Simulation summary

| compound | space group | case | functional | remark | substitutional energy [eV] |
|---|---|---|---|---|---|
| tetragonal Ca4BiTe2Br | I4/mmm | As replacing Bi, sublattice concentration 1/5 | MS2 | doubtful: it includes the strain energy of another functional's geometry | -1.11 |
| tetragonal SrCuIn3 | I4mm | La replacing Sr, sublattice concentration 1/5 | HSE06 | - | -0.61 |
| orthorhombic Ba2Au5As3 | C222 | Zn replacing Au (site 4 of 4), sublattice concentration 1/15 | HSE06 | doubtful: it includes the strain energy of another functional's geometry | -0.01 |
| Ni10Sn3 | P63/m | In substituting for Sn, 1 in 6 | optB88-vdW | doubtful: it includes the strain energy of another functional's geometry | 0.31 |